Calculated properties

Formula	Space group	Theory	Shear modulus [GPa]	Young's modulus [GPa]
In8Sc7CaTe16	C2/m	r2SCAN+rVV10	25	61